According to HSE06 with spin–orbit coupling, n-type carriers in ordered Cs$_{0.5}$Li$_{0.5}$NH$_2$SO$_3$ in P$\bar{1}$, No. 2 has a Seebeck coefficient α for a doping density of 1e+18/cm³ at 300 K of -410 μV/K, a Seebeck coefficient α for a doping density of 1e+19/cm³ at 300 K of -219 μV/K and a Seebeck coefficient α for a doping density of 1e+20/cm³ at 300 K of -71 μV/K.

According to HSE06 with spin–orbit coupling, n-type carriers in thallium(I) tungstate in P$\bar{3}$m1, No. 164 has a Seebeck coefficient α for a doping density of 1e+18/cm³ at 300 K of -650 μV/K, a Seebeck coefficient α for a doping density of 1e+19/cm³ at 300 K of -452 μV/K, a Seebeck coefficient α for a doping density of 1e+20/cm³ at 300 K of -257 μV/K and a Seebeck coefficient α for a doping density of 1e+21/cm³ at 300 K of -76 μV/K.

According to HSE06 with spin–orbit coupling, n-type carriers in ZnAl$_{10}$O$_{16}$ (zinc aluminum oxide) in R3m, No. 160 has a Seebeck coefficient α for a doping density of 1e+18/cm³ at 300 K of -375 μV/K, a Seebeck coefficient α for a doping density of 1e+19/cm³ at 300 K of -187 μV/K and a Seebeck coefficient α for a doping density of 1e+20/cm³ at 300 K of -55 μV/K.

According to r²SCAN with spin–orbit coupling, p-type carriers in tetragonal ruthenium sesquisilicide in P$\bar{4}$c2, No. 116 (remark: The undoped crystal's own electrons and holes change the coefficient by 10 μV/K or more up to 10¹⁸ per cm³ at 600 K and up to 10¹⁹ at 900 K, and the second set's often at heavier doping and lower temperature too. Those values hang on the gap, and on giving electrons and holes the same relaxation time. HSE06 gives these bands a gap of 0.87 eV) has a Seebeck coefficient α for a doping density of 1e+18/cm³ at 300 K of 398 μV/K, a Seebeck coefficient α for a doping density of 1e+19/cm³ at 300 K of 208 μV/K, a Seebeck coefficient α for a doping density of 1e+20/cm³ at 300 K of 70 μV/K and a Seebeck coefficient α for a doping density of 1e+21/cm³ at 300 K of 44 μV/K.

According to r²SCAN with spin–orbit coupling, electrons in TmNbO4 in C2/c has a Seebeck coefficient α for a doping density of 1e+18/cm³ at 300 K of -664 μV/K, a Seebeck coefficient α for a doping density of 1e+19/cm³ at 300 K of -466 μV/K, a Seebeck coefficient α for a doping density of 1e+20/cm³ at 300 K of -274 μV/K and a Seebeck coefficient α for a doping density of 1e+21/cm³ at 300 K of -126 μV/K.

At the HSE06 with spin–orbit coupling level, p-type carriers in GaNH$_3$F$_3$ in Aem2, No. 39 (remark: The holes are so heavy that they may hop rather than move in bands, which the calculation assumes) shows a Seebeck coefficient α for a doping density of 1e+18/cm³ at 300 K of 820 μV/K, a Seebeck coefficient α for a doping density of 1e+19/cm³ at 300 K of 622 μV/K, a Seebeck coefficient α for a doping density of 1e+20/cm³ at 300 K of 424 μV/K and a Seebeck coefficient α for a doping density of 1e+21/cm³ at 300 K of 231 μV/K.

At the HSE06 with spin–orbit coupling level, p-type carriers in La$_3$MgAlS$_7$ (lanthanum magnesium aluminum sulfide) in P6$_3$, No. 173 shows a Seebeck coefficient α for a doping density of 1e+18/cm³ at 300 K of 525 μV/K, a Seebeck coefficient α for a doping density of 1e+19/cm³ at 300 K of 331 μV/K, a Seebeck coefficient α for a doping density of 1e+20/cm³ at 300 K of 162 μV/K and a Seebeck coefficient α for a doping density of 1e+21/cm³ at 300 K of 57 μV/K.

At the HSE06 with spin–orbit coupling level, holes in Ge4TeSe3 in Pmn21 shows a Seebeck coefficient α for a doping density of 1e+18/cm³ at 300 K of 465 μV/K, a Seebeck coefficient α for a doping density of 1e+19/cm³ at 300 K of 276 μV/K, a Seebeck coefficient α for a doping density of 1e+20/cm³ at 300 K of 130 μV/K and a Seebeck coefficient α for a doping density of 1e+21/cm³ at 300 K of 52 μV/K.

According to HSE06 with spin–orbit coupling, p-type carriers in CaSnS$_2$ (calcium tin sulfide) in P2$_1$/m, No. 11 has a Seebeck coefficient α for a doping density of 1e+18/cm³ at 300 K of 370 μV/K, a Seebeck coefficient α for a doping density of 1e+19/cm³ at 300 K of 174 μV/K and a Seebeck coefficient α for a doping density of 1e+20/cm³ at 300 K of 32 μV/K.

At the HSE06 with spin–orbit coupling level, p-type carriers in Rb$_2$CaH$_4$ (rubidium calcium hydride) in I4/mmm, No. 139 shows a Seebeck coefficient α for a doping density of 1e+18/cm³ at 300 K of 713 μV/K, a Seebeck coefficient α for a doping density of 1e+19/cm³ at 300 K of 515 μV/K, a Seebeck coefficient α for a doping density of 1e+20/cm³ at 300 K of 317 μV/K and a Seebeck coefficient α for a doping density of 1e+21/cm³ at 300 K of 124 μV/K.

According to r²SCAN with spin–orbit coupling, holes in defect chalcopyrite HgGa2Se4 in I-4 has a Seebeck coefficient α for a doping density of 1e+18/cm³ at 300 K of 429 μV/K, a Seebeck coefficient α for a doping density of 1e+19/cm³ at 300 K of 252 μV/K, a Seebeck coefficient α for a doping density of 1e+20/cm³ at 300 K of 142 μV/K and a Seebeck coefficient α for a doping density of 1e+21/cm³ at 300 K of 67 μV/K.

At the HSE06 with spin–orbit coupling level, p-type carriers in monoclinic ScSr$_2$SbO$_6$ shows a Seebeck coefficient α for a doping density of 1e+18/cm³ at 300 K of 743 μV/K, a Seebeck coefficient α for a doping density of 1e+19/cm³ at 300 K of 544 μV/K, a Seebeck coefficient α for a doping density of 1e+20/cm³ at 300 K of 347 μV/K and a Seebeck coefficient α for a doping density of 1e+21/cm³ at 300 K of 158 μV/K.

At the HSE06 with spin–orbit coupling level, n-type carriers in AlSr$_2$SbO$_6$ in Fm$\bar{3}$m, No. 225 shows a Seebeck coefficient α for a doping density of 1e+18/cm³ at 300 K of -347 μV/K, a Seebeck coefficient α for a doping density of 1e+19/cm³ at 300 K of -163 μV/K and a Seebeck coefficient α for a doping density of 1e+20/cm³ at 300 K of -46 μV/K.

At the r²SCAN with spin–orbit coupling level, p-type carriers in hexagonal zinc metatitanate shows a Seebeck coefficient α for a doping density of 1e+18/cm³ at 300 K of 743 μV/K, a Seebeck coefficient α for a doping density of 1e+19/cm³ at 300 K of 545 μV/K, a Seebeck coefficient α for a doping density of 1e+20/cm³ at 300 K of 350 μV/K and a Seebeck coefficient α for a doping density of 1e+21/cm³ at 300 K of 172 μV/K.

According to r²SCAN with spin–orbit coupling, electrons in β-AuSe in C2/m (remark: The undoped crystal's own electrons and holes change the coefficient by 10 μV/K or more up to 10²⁰ per cm³ at 300 K, up to 10²⁰ at 600 K and up to 10²⁰ at 900 K, and the second set's often at heavier doping and lower temperature too. Those values hang on the overlap, and on giving electrons and holes the same relaxation time. r2SCAN can close a real gap. HSE06 gives these bands a gap of 0.15 eV) has a Seebeck coefficient α for a doping density of 1e+18/cm³ at 300 K of -26 μV/K, a Seebeck coefficient α for a doping density of 1e+19/cm³ at 300 K of -35 μV/K, a Seebeck coefficient α for a doping density of 1e+20/cm³ at 300 K of -67 μV/K and a Seebeck coefficient α for a doping density of 1e+21/cm³ at 300 K of -19 μV/K.

According to r²SCAN with spin–orbit coupling, p-type carriers in zinc orthoarsenate in P2$_1$/c, No. 14 has a Seebeck coefficient α for a doping density of 1e+18/cm³ at 300 K of 620 μV/K, a Seebeck coefficient α for a doping density of 1e+19/cm³ at 300 K of 423 μV/K, a Seebeck coefficient α for a doping density of 1e+20/cm³ at 300 K of 232 μV/K and a Seebeck coefficient α for a doping density of 1e+21/cm³ at 300 K of 80 μV/K.

At the r²SCAN with spin–orbit coupling level, p-type carriers in HfGeTe$_4$ in Cmc2$_1$, No. 36 (remark: The undoped crystal's own electrons and holes change the coefficient by 10 μV/K or more up to 10¹⁸ per cm³ at 600 K and up to 10¹⁹ at 900 K, and the second set's often at heavier doping and lower temperature too. Those values hang on the gap, and on giving electrons and holes the same relaxation time. r2SCAN usually makes a gap too narrow. HSE06 gives these bands a gap of 0.64 eV) shows a Seebeck coefficient α for a doping density of 1e+18/cm³ at 300 K of 370 μV/K, a Seebeck coefficient α for a doping density of 1e+19/cm³ at 300 K of 187 μV/K, a Seebeck coefficient α for a doping density of 1e+20/cm³ at 300 K of 70 μV/K and a Seebeck coefficient α for a doping density of 1e+21/cm³ at 300 K of 34 μV/K.

According to r²SCAN with spin–orbit coupling, holes in MgHg2CdS4 in I-42m (remark: The undoped crystal's own electrons and holes change the coefficient by 10 μV/K or more up to 10¹⁸ per cm³ at 900 K, and the second set's often at heavier doping and lower temperature too. Those values hang on the gap, and on giving electrons and holes the same relaxation time. r2SCAN usually makes a gap too narrow. HSE06 gives these bands a gap of 1.74 eV) has a Seebeck coefficient α for a doping density of 1e+18/cm³ at 300 K of 583 μV/K, a Seebeck coefficient α for a doping density of 1e+19/cm³ at 300 K of 386 μV/K, a Seebeck coefficient α for a doping density of 1e+20/cm³ at 300 K of 205 μV/K and a Seebeck coefficient α for a doping density of 1e+21/cm³ at 300 K of 77 μV/K.

At the r²SCAN with spin–orbit coupling level, electrons in Cs2NaBiCl6 in Fm-3m shows a Seebeck coefficient α for a doping density of 1e+18/cm³ at 300 K of -569 μV/K, a Seebeck coefficient α for a doping density of 1e+19/cm³ at 300 K of -372 μV/K, a Seebeck coefficient α for a doping density of 1e+20/cm³ at 300 K of -194 μV/K and a Seebeck coefficient α for a doping density of 1e+21/cm³ at 300 K of -84 μV/K.

According to HSE06 with spin–orbit coupling, p-type carriers in Ca$_2$ZnO$_3$ (calcium zinc oxide) in Immm, No. 71 has a Seebeck coefficient α for a doping density of 1e+18/cm³ at 300 K of 774 μV/K, a Seebeck coefficient α for a doping density of 1e+19/cm³ at 300 K of 576 μV/K, a Seebeck coefficient α for a doping density of 1e+20/cm³ at 300 K of 378 μV/K and a Seebeck coefficient α for a doping density of 1e+21/cm³ at 300 K of 187 μV/K.

At the r²SCAN with spin–orbit coupling level, p-type carriers in ordered Mg$_{0.8}$Cd$_{0.2}$S in I$\bar{4}$m2, No. 119 shows a Seebeck coefficient α for a doping density of 1e+18/cm³ at 300 K of 671 μV/K, a Seebeck coefficient α for a doping density of 1e+19/cm³ at 300 K of 473 μV/K, a Seebeck coefficient α for a doping density of 1e+20/cm³ at 300 K of 278 μV/K and a Seebeck coefficient α for a doping density of 1e+21/cm³ at 300 K of 95 μV/K.

At the r²SCAN with spin–orbit coupling level, electrons in Zn2P2Se6 in R-3 shows a Seebeck coefficient α for a doping density of 1e+18/cm³ at 300 K of -317 μV/K, a Seebeck coefficient α for a doping density of 1e+19/cm³ at 300 K of -139 μV/K, a Seebeck coefficient α for a doping density of 1e+20/cm³ at 300 K of -41 μV/K and a Seebeck coefficient α for a doping density of 1e+21/cm³ at 300 K of -46 μV/K.

At the r²SCAN with spin–orbit coupling level, p-type carriers in LaSiBO$_5$ in P3$_1$, No. 144 shows a Seebeck coefficient α for a doping density of 1e+18/cm³ at 300 K of 716 μV/K, a Seebeck coefficient α for a doping density of 1e+19/cm³ at 300 K of 518 μV/K, a Seebeck coefficient α for a doping density of 1e+20/cm³ at 300 K of 318 μV/K and a Seebeck coefficient α for a doping density of 1e+21/cm³ at 300 K of 106 μV/K.

According to HSE06 with spin–orbit coupling, electrons in NbSbF10 in P-1 (remark: The electrons are so heavy that they may hop rather than move in bands, which the calculation assumes) has a Seebeck coefficient α for a doping density of 1e+18/cm³ at 300 K of -759 μV/K, a Seebeck coefficient α for a doping density of 1e+19/cm³ at 300 K of -561 μV/K, a Seebeck coefficient α for a doping density of 1e+20/cm³ at 300 K of -363 μV/K and a Seebeck coefficient α for a doping density of 1e+21/cm³ at 300 K of -165 μV/K.